Simulation summary

At the rev-vdW-DF2 level, SbBN2 (R3m) shows a computed band gap of 0.00 eV. At the PBE+U level, GdHfF7 (P21) shows a volume of 16.4 Å³ per atom. At the PBEsol level, BFN (Ba2FeNbO6) (P4/mmm) (biaxially strained by +3% in the (001) plane, cell otherwise fixed) (remark: not the ground state) shows a density of states within about 0.2 eV of the Fermi level of 0.249 states/eV per atom, a spin polarisation near the Fermi level of -42.54 %, a largest spin moment on one atom of 3.549 μB, an energy relative to the unstrained cell of 24.05 meV/atom and a mean in-plane stress, positive in tension of 9.776 GPa. At the PBEsol level, AlCo (C2/m) shows a density of states within about 0.2 eV of the Fermi level of 1.025 states/eV per atom, a spin polarisation near the Fermi level of -33.68 % and a largest spin moment on one atom of 0.716 μB. According to PBE+SOC, Hf4ZrC2N3 (Imm2) has a computed band gap of 0.00 eV. According to PBE, Sn3Si7C2 (P3m1) (remark: doubtful: it includes the strain energy of another functional's geometry) has an energy of formation of 0.79 eV per atom. At the revPBE level, ilmenite NaSbO3 (R-3) (+1.2% biaxial strain in the (0001) plane) shows an energy relative to the unstrained cell of 3.061 meV/atom and a mean in-plane stress, positive in tension of 2.776 GPa. At the MACE-MPA-0 (machine-learned potential) level, ordered LiTa0.5Nb0.5O3 (C2/m) shows a volume of 12.6 Å³ per atom.